DFT results

With r²SCAN+rVV10, we obtain for a (100)-oriented surface of KNa2P in Pmmn (thickness t = 19.6 Å) an EA of 2.8 eV.
Calculations on a neutral missing arsenic atom (site 1 of 3) in In3Al2As5 in C2/m (supercell size: 30 atoms, reference: pure elements) with LDA (remark: doubtful: it includes the strain energy of another functional's geometry) yield a defect formation energy of 0.2 eV.
Calculations on Ru4Al3Ge3 in Cmmm with r2SCAN yield a formation enthalpy of -0.4 eV per atom.
With HISS, we obtain for a (100)-oriented surface of Ti3GaC in P4/mbm (thickness t = 8.7 Å) (remark: doubtful: it includes the strain energy of another functional's geometry) an E_surf of 2.5 J m-2.